| formula | case | functional | remark | result |
|---|---|---|---|---|
| a-Si$_3$N$_4$ slab terminated by NH$_2$ (4.3 nm⁻²) and NH (4.3 nm⁻²) | reaction N-H* + RuCp2 → N-Ru(C5H5)* + CpH (RuCp2 = bis(cyclopentadienyl)ruthenium) at a full inhibitor layer of acetylacetone (enol) (bound by Hacac + NH2* → C5H7O2* + NH3; 3.4 per nm²), 1.16 nm² supercell, gas pressure 10 Pa | transition-state theory on optB88-vdW//r²SCAN+rVV10 | not checked against measurements; from a constrained structure, not a true saddle; its edge-sharing tetrahedra may be unusually reactive; one patch of a glass that a learned potential made; the slab has a lower form; with estimated vibrations | activation energy for reaction out of the adsorbed state from the Arrhenius equation at 250 °C 6.13 eV; common logarithm of the forward reaction rate coefficient (per second, from the adsorbed state) at 250 °C -47.3; log10 of the reaction probability per surface collision at 250 °C -57.2 |
| substrate-free HfO$_2$ film 6 cation layers thick, cut parallel to the (101) plane of the tetragonal P42/nmc crystal | indexed on a 3.6 × 3.6 × 5.2 Å cell, bare, doped with 1 Si for Hf per 45 Å² cell, dopants in the middle layers | r²SCAN on r²SCAN+rVV10 geometries | not checked against measurements | solution energy with α-cristobalite consumed and monoclinic HfO$_2$ released 0.906 eV per Si; size of the change in the vacuum-level discontinuity caused by doping 0.11 eV |
| amorphous In-Ga-Zn oxide (In:Ga:Zn = 4:2:3) | O atom (bonded to 1 In and 2 Ga at 1.85 to 2.14 Å), defect-free, quenched sample 6 | r²SCAN with semicore states | such values missed their lab check; a learned potential made the glass | electric quadrupole coupling constant C_Q of the O-17 nucleus 4.84 MHz |
| bare TiN(100) | 1,2-ethanedithiol adsorbed, 1.16 nm² cell | optB88-vdW//r²SCAN+rVV10 | not checked against measurements; its electronic state is in doubt | adsorption energy for molecular (undissociated) adsorption, negative if favorable -1.21 eV |
| bare Si(001)-2×1 surface | reaction Si2H6(g) → Si2H5* + H* (dissociative adsorption) at facing atoms of two dimer rows (bare Si and bare Si), surface supercell of 2.36 nm² | r²SCAN+rVV10 | the saddle may be that of another motion | d(Si–Si) at the TS (bond formed) 3.57 angstrom; TS distance between the H and Si atoms that become bonded 1.77 angstrom; transition-state interatomic distance of the Si–H bond broken in the reaction 1.58 angstrom; lower limit of the transition-state imaginary frequency 52 1/cm |
| CuAu-ordered Ga$_{0.5}$Al$_{0.5}$As | Al-site P ($\mathrm{P_{Al}}$), alloy with ordered site occupancies | r²SCAN with HSE06 band edges | - | ε(+1/+2) − E$_v$ 0.75 eV; E$_c$ − ε(+1/+2) 1.09 eV; ε(0/+1) − E$_v$ 1.12 eV; E$_c$ − ε(0/+1) 0.73 eV |
| the reaction Cu(dmap)2(g) + 2 Al(C2H5)3(g) → CuAl2(s) + Hdmap(g) + CH3N(CH3)CH2C(CH3)O(g) + 6 C2H4(g) + 3 H2(g) | Hdmap: 1-dimethylamino-2-propanol, dmap: 1-dimethylamino-2-propoxide | optB88-vdW//rev-vdW-DF2 | this method missed its lab check, putting depositions too far uphill | electronic reaction energy ΔE$_r$ 4.52 eV; Gibbs free energy change at 200 °C for gaseous reactants and products each at 1 bar -1.68 eV; Gibbs free energy change at 300 °C for gaseous reactants and products each at 1 bar -2.79 eV; Gibbs free energy change at 400 °C for gaseous reactants and products each at 1 bar -3.88 eV |
| loss of one H atom from adsorbed AlH(CH$_3$)$_2$Cl to the Al/Co-terminated CoAl(110) surface, leaving Al(CH$_3$)$_2$Cl* and H* | - | rev-vdW-DF2 | the barrier may be too low, as DFT didn't follow the whole path | Al-H bond length in the transition state (breaking bond) 3.08 angstrom; imaginary frequency of the transition state (magnitude, rigid slab) 26 1/cm; net Bader charge on the adsorbate in the activated complex -0.52 e; change in forward activation energy on including zero-point energy -0.01 eV |
| monoclinic HfO$_2$ | vacancy–Nb complex ($\mathrm{Va_{O}}$–$\mathrm{Nb_{Hf}}$), on O bonded to 3 Hf at 2.08 Å on average, magnetization 0 μB per cell at charge +3 and 1 μB per cell at charge +2 | DD-r²SCAN | the pair isn't bound at some charges; such values missed their lab check | vertical photoluminescence energy for electron capture at charge +3 1.98 eV; E$_{abs}$ for electron photoemission to the conduction band from q = +2 (vertical) 4.27 eV |
| pristine W(110) | B atom (in BCl; bonded to Cl, and to 4 W of the surface) of reacted BCl3 (split into BCl (on W) and 2 × Cl (on W)), adsorption density 0.88 nm⁻² | r²SCAN on r²SCAN+rVV10 geometries | other products may be lower | atoms-in-molecules (AIM) charge on B in the ground state 0.03 e; B Bader charge (core-hole state, incl. hole charge) -0.83 e; increase in the adsorbate's Bader electron population with the core hole (an overestimate of the charge transfer) 1.41 |
| reaction Al(CH3CH(CH2)CH3)2(N(CH3)2)* → Al(CH3CH(CH2)CH3)2* + N(CH3)2* on Al/Sc-terminated Al3Sc(111) | - | harmonic transition-state theory on r²SCAN+rVV10//rev-vdW-DF2 | the same calculation in rev-vdW-DF2 missed its lab check on barriers | log10 k$_{fwd}$ (s⁻¹) at 200 °C 6.7; log10 k$_{fwd}$ (s⁻¹) at 300 °C 7.8; log10 k$_{fwd}$ (s⁻¹) at 400 °C 8.6; log10 k$_b$ (s⁻¹ per site, unit coverages) at 300 °C 7.7; log₁₀ of the surface reaction probability per collision from the gas phase at 300 °C 0.0 |
| Cu$_2$O(100) surface bearing 5.6 bridging OH groups per nm², representing the native oxide of copper | tricarbonyl(trimethylenemethane)ruthenium adsorbed, supercell area of 1.43 nm² | r²SCAN+rVV10 | - | shortest distance from the molecule's O to the surface's H 2.21 angstrom; net QTAIM (Bader) charge of the adsorbed species -0.01 e |